Computed values

* cubic CoSi₂ (Fm-3m, #225), slip along [100] on the (001) plane, glide plane in the 1.33 Å interlayer gap: LDA on r²SCAN geometries (remark: not checked against measurements) γus (normal and lateral relaxation) 1987 mJ/m²
* bare Ru(0001), (2,4-dimethylpentadienyl)(ethylcyclopentadienyl)ruthenium adsorbed on a full inhibitor layer of (dimethylamino)trimethylsilane (bound by SiMe3(NMe2) → SiC5H14N* + ½ H2; 1.9 per nm²), 1.57 nm² cell: rev-vdW-DF2//r²SCAN+rVV10 (remark: not checked against measurements) E_ads of the molecule (negative = bound) -0.61 eV
* pseudomorphic Al₀.₂₅Ga₀.₇₅N layer on a GaN(0001) substrate, Al atom (bonded to 4 N at 1.85 to 2.13 Å; 2.0 Å from the defect's centre; 0.7 Å into the Al0.25Ga0.75N from the interface at the Ga face (0001) of GaN) at interstitial H (charge +1; 2.7 Å into the Al0.25Ga0.75N from the interface at the Ga face (0001) of GaN) in a stack: r²SCAN ΔSCF on HSE06 geometries (remark: atoms' shifts narrowly missed their lab check; one small model of the interface; the alloy is an ordered stand-in; the frozen core made Al's shifts 12% off in test molecules) EB(Al 2p) − ⟨EB⟩(Al 2p inside defect-free Al₀.₂₅Ga₀.₇₅N) 0.98 eV
* *MoO₂Br₂ → *MoO₂Br + *Br on C₂H₅*-precovered Mo(110), 3.6 C₂H₅* nm⁻², simulation cell of 1.12 nm² in the surface plane: optB88-vdW//rev-vdW-DF2 (remark: the same calculation in rev-vdW-DF2 missed its lab check on clean surfaces' barriers; the barrier may be too high, as the path starts above the reactants' lowest state; the saddle has no imaginary mode on a rigid slab; the layer rearranges into a higher form than its reference, and a lower one may exist) Ea,app (from the gas-phase reactant) -3.90 eV, change in apparent activation energy relative to the clean surface, both measured from the gas phase 1.22 eV
* amorphous SiO₂ surface bearing 4.1 OH groups per nm², reaction [C4H7O2]* + HfCl4 → Cl* + [C4H7O2]HfCl3 at a full inhibitor layer of butanoic acid (bound by nPrCOOH + OH* → C4H7O2* + H2O; 3.4 per nm²), less one molecule per cell,, in-plane cell area 1.45 nm², pressure of the gas 10 Pa: transition-state theory on r²SCAN+rVV10 (remark: not checked against measurements; a higher saddle may lie on the way; an unconfirmed saddle; one patch of a glass that a learned potential made; the slab has a lower form; with estimated vibrations) log10 of the attempt frequency for reaction from the adsorbed state in s⁻¹ at 250 °C 13.1, log10 of the rate constant from the adsorbed state in s⁻¹ at 250 °C -5.5
* monoclinic HfO₂, Sn_Hf, q = +1, S = 1/2, approximately C1 symmetry: DD-PBE0 on HSE06 geometries integrated spin density summed over all Hf sites -0.03 electrons, integrated spin density summed over all O sites 1.04 electrons, integrated spin density summed over all Sn sites -0.01 electrons
* gas-phase reaction AlMe2(NEt2) → AlHMe2 + EtN=CHMe: transition-state theory on r²SCAN-D4//PBE0-D3(BJ) (remark: not checked against measurements; the saddle lies below the separated products) log10 of the high-pressure-limit unimolecular rate constant k∞ in s⁻¹ at 200 °C -0.9, log10 of the high-pressure-limit unimolecular rate constant k∞ in s⁻¹ at 300 °C 1.6, log10 of the high-pressure-limit unimolecular rate constant k∞ in s⁻¹ at 400 °C 3.4
* gas-phase reaction [Sn(NEt2)2]2 → 2 Sn(NEt2)2: r²SCAN-D4//PBE0-D3(BJ) (remark: not checked against measurements) enthalpy change of dissociation at 298 K 117.3 kJ/mol
* Si3≡C• dangling bond near the SiO₂/4H-SiC polar-face interfaces, model 4, d = 1.0 Å into 4H-SiC, interface 2: SiO₂/C-face 4H-SiC(000-1): HSE06 (remark: one site in one model) net spin magnetic moment in charge state +1 0.00 Bohr magnetons, d(C–Si), shortest bond of the C atom, q = +1 1.847 Å, atomic charge of C in the intrinsic atomic orbital basis, charge state +1 -0.60 e
* antipolar orthorhombic (Pbca) ZrO2 with Mo on 6.25% of the cation sites and compensating vacancies on 3.12% of the cation sites, stress-free, one quasi-random Zr29Mo2O64 cell: LDA (remark: not checked against measurements) shortest lattice parameter of the pseudocubic cell 4.964 Å, length of the middle pseudocubic axis 5.017 Å, longest edge of the pseudocubic cell 5.198 Å
* 3C-SiC (F-43m, #216), F_C, 3C polytype, charge +2, spin 1/2, about C3v symmetry, nucleus: C with 4 Si at 1.87 to 1.89 Å, 4.53 Å from the atom with the most spin, mean of 6 alike: r²SCAN on HSE06 geometries (remark: probably depends on the cell's size) spin density integrated over the atom's Voronoi cell 0.004 electrons
* bulk solid phase of In₂O₃ (Ia-3), etch reaction 1/2 In2O3(s) + 3 CF3COOH(g) → In(CF3COO)3(g) + 1.5 H2O(g): r²SCAN+rVV10 ΔE_rxn per atom removed (overall reaction) 0.41 eV
* zincblende SiGe, Pd_Si, ordered alloy, total magnetic moment 0 μB for q = 0 and 1 μB for q = -1: HSE06 (remark: the same atoms are lower as another defect; the spin is unsure) mass-weighted displacement ΔQ between charge states 0 and -1 5.25 amu^½ Å, largest atomic displacement between the 0 and -1 charge states 0.22 Å
* monoclinic InGaZnO₄ (P2/m, #10), Al_Zn–Oᵢ center, Ga and Zn ordered in rows, charge -1, on the O site with 2 Ga at 1.89 to 1.90 Å and 2 Zn at 1.99 to 2.34 Å, atom: Al with 6 O at 1.76 to 2.27 Å, part of the defect: r2SCAN Al Bader charge q (ground state) 2.52 e
* clean Si(001)-2×1, band of the antisymmetric deformation of GeH3 bonded to Ge (2 modes per cell) at the reacting site after the step GeH4(g) → GeH3* + H* (at neighbouring atoms of two dimers in one row (bare Ge and bare Ge)), 2.4 nm² cell: rev-vdW-DF2 (remark: not checked against measurements; the product may have lower forms) infrared intensity per cell for polarization perpendicular to the surface 0.7 km/mol
* clean Cu(111) surface, HfCl4 adsorbed on a full inhibitor layer of iodoethane (bound by EtI → C2H5* + I*; 2.7 per nm²), less one molecule per cell,, lateral cell area: 1.48 nm²: transition-state theory on optB88-vdW//r²SCAN+rVV10 (remark: not checked against measurements; with estimated vibrations) Arrhenius activation energy for molecular desorption (250 °C) 1.02 eV, log10 k_des (k_des in s⁻¹) for desorption of the intact molecule at 150 °C 4.7, log10 k_des (k_des in s⁻¹) for desorption of the intact molecule at 250 °C 7.0, log10 k_des (k_des in s⁻¹) for desorption of the intact molecule at 350 °C 8.6
* gas-phase dissociative electron attachment e⁻ + GeCl2(OMe) → GeCl(OMe) + Cl⁻: PBE0-D3(BJ)//ωB97X-D3(BJ) (remark: not checked against measurements) 0 K thermochemical threshold energy -1.58 eV
* dissociative electron attachment to gas-phase AlS yielding S⁻ and Al: r²SCAN-D4//ωB97X-D3(BJ) (remark: not checked against measurements) 0 K thermochemical threshold energy 2.27 eV
* Nb(110) with 0.8 Br/nm² on the terrace, etch step *NbBr + *Br → NbBr2(g) (the Nb is an adatom, and takes Br from the terrace), lateral cell area of 1.23 nm²: r²SCAN+rVV10 (remark: not checked against measurements) ΔE_rxn before desorption of the products 0.04 eV
* m-ZrO₂, Si_Zr–V_O center, charge +2, on the O site with 4 Zr at 2.15 to 2.27 Å and the O site with 3 Zr at 2.05 to 2.16 Å, atom: O with 1 Si at 1.70 Å and 2 Zr at 2.17 to 2.69 Å, part of the defect: HSE06 ΔSCF on r²SCAN geometries (remark: such values missed their lab check) O 1s XPS chemical shift vs. the mean of all oxygen sites in the defect-free crystal 1.18 eV
* Sr₄Ti₃O₁₀:La,Al (RP structure, 1 La_Sr and 1 Al_Ti per 2 f.u.), lowest arrangement found, stress-free, space group C2, the ideal Ruddlesden-Popper cell's axes a ≤ b, single domain at 0 K and fixed strain: LDA (remark: the same calculation in r2SCAN+rVV10 missed its lab check; functionals disagree over twofold along one direction; the soft mode is very sensitive to the pseudopotentials) mean zero-frequency dielectric permittivity ε(0) 79.9, zero-frequency relative permittivity along a 131, static εr along b 82.3, c-axis static κ 26.8
* the gas-phase ion-pair formation e⁻ + MoFCl2 → MoCl2⁺ + F⁻ + e⁻: ωB97M-V//ωB97X-D3(BJ) (remark: not checked against measurements) 0 K thermochemical threshold energy 10.57 eV
* cubic RuAl (Pm-3m, #221), Mo randomly substituted for Al, c = 2.8/100 per lattice site, or 6% relative to Al sites only: r²SCAN on PBEsol geometries g(EF), electronic density of states per atom at the Fermi level 0.71 states/(eV atom)
* indium gallium oxide (amorphous, 3 In per 1 Ga), O atom (bonded to 4 In at 2.11 to 2.32 Å), melt-quench model no. 1, without defects: HSE06 on r²SCAN geometries (remark: such values missed their lab check; a learned potential made the glass) nuclear quadrupole coupling constant C_Q of ¹⁷O -3.74 MHz
* w-GaN:Sc with Sc at 25% of cation sites, (0001) film, in-plane biaxial strain -2%, a single quasi-random Ga₃₆Sc₁₂N₄₈ configuration: r2SCAN (remark: not checked against measurements) thickness-extensional coupling factor squared, k_t² 2.4 %
* the gas-phase reaction [Y(NHMe)3]2 → 2 Y(NHMe)3: a collision-limit estimate on CCSD(T)//PBE0-D3(BJ) (remark: not checked against measurements) log₁₀ of the upper-bound high-pressure-limit rate coefficient in s⁻¹ at 200 °C -9.5, log₁₀ of the upper-bound high-pressure-limit rate coefficient in s⁻¹ at 300 °C -4.4, log₁₀ of the upper-bound high-pressure-limit rate coefficient in s⁻¹ at 400 °C -0.9
* amorphous multicomponent oxide with In, Ga and Zn cations in a mole ratio of 3:1:1, O atom (bonded to 2 In and 1 Ga at 1.83 to 2.13 Å), melt-quench model no. 1, without defects: r²SCAN with semicore states (remark: such values missed their lab check; a learned potential made the glass) nuclear quadrupole coupling constant C_Q of ¹⁷O 5.16 MHz
* clean W(110) surface, reaction Ru(EtCp)2 → C14H17Ru* + H* (by C-H scission; Ru(EtCp)2 = bis(ethylcyclopentadienyl)ruthenium) at a full inhibitor layer of 3-hexyne (bound by hexyne → C6H9* + ½ H2; 3.4 per nm²), less one molecule per cell,, in-plane cell area 1.48 nm², pressure of the gas 10 Pa: transition-state theory on rev-vdW-DF2//r²SCAN+rVV10 (remark: not checked against measurements; assumes that the H is carried off; with estimated vibrations) log10 of the net turnover frequency in s⁻¹ at 150 °C, neglecting competing reactions -2.5, log10 of the net turnover frequency in s⁻¹ at 250 °C, neglecting competing reactions -2.4, log10 of the net turnover frequency in s⁻¹ at 350 °C, neglecting competing reactions -2.3
* amorphous multicomponent oxide with In, Ga and Zn cations in a mole ratio of 1:1:2, O atom (bonded to 1 Ga and 2 Zn; 1.86 Å from the defect) at an O vacancy holding two H (charge +2; as one H on metal and a hydroxyl; the missing O was bonded to 2 In and 2 Zn; nearest metals Zn at 1.8 Å, In at 2.1 Å, In at 2.4 Å, Zn at 3.0 Å and Ga at 3.4 Å): r2SCAN (remark: not checked against measurements; a learned potential made the glass; without the cell's charged background, about 0.2 eV higher per unit of positive charge; with the core hole its sign may differ) initial-state ΔBE(O 1s) vs. the O mean in the defect-free film -0.35 eV, O 1s BE shift (initial state only, same atom, defective minus pristine) 0.33 eV
* amorphous multicomponent oxide with In, Ga and Zn cations in a mole ratio of 1:3:2, Ga atom (neighbours O at 1.81, 1.87, 1.88 and 1.88 Å; nearest metal Zn at 2.89 Å; 3.08 Å from the defect) at interstitial H (charge 0; as H on metal; nearest metals Zn at 1.9 Å, In at 2.2 Å, Ga at 2.2 Å, Ga at 3.1 Å and Ga at 3.3 Å): LAK on r²SCAN geometries (remark: a learned potential made the glass; the structure isn't a minimum in HSE06; the isotropic part lacks core polarization; this form is never the stable one in HSE06) ⁶⁹Ga Fermi-contact hyperfine constant -32.1 MHz, ⁶⁹Ga hyperfine tensor principal component with the smallest absolute value -31.1 MHz, ⁶⁹Ga hyperfine coupling Ayy (intermediate-magnitude principal value) -31.9 MHz, ⁶⁹Ga hyperfine principal value (largest in magnitude) -33.3 MHz
* periclase (MgO), C_O, charge +3, spin 1/2, about Cs symmetry, nucleus: O with 6 Mg at 1.90 to 2.20 Å, 3.09 Å from the atom with the most spin, mean of 2 alike: HSE06 (remark: this charge is never the stable one) ¹⁷O A-tensor eigenvalue of smallest magnitude -0.90 MHz, intermediate-magnitude principal value of the ¹⁷O hyperfine tensor -1.03 MHz, ¹⁷O A-tensor eigenvalue of largest magnitude -5.33 MHz, core-polarisation term of the isotropic ¹⁷O HFCC 0.94 MHz
* Si₃Ge (P-4m2) doped to a level of 7.5×10²⁰/cm³ by replacing 2.08% of its Si with P, ordered alloy, periodic array of neutral dopants, site beside 4 Si, at the undoped r2SCAN lattice, site symmetry -42m, no spin-orbit coupling: LAK on r²SCAN geometries (remark: not checked against measurements; another form is close in energy, and other methods may prefer it) shift of the valence band maximum on doping, referenced to the host atomic cores -0.056 eV, VBM spectral weight 99 %, P contribution to the valence band maximum 1.3 %, EC(doped) − EC(undoped) with the host cores aligned -0.027 eV, conduction-band-edge spectral weight after doping 99 %, P character of the CBM 1.2 %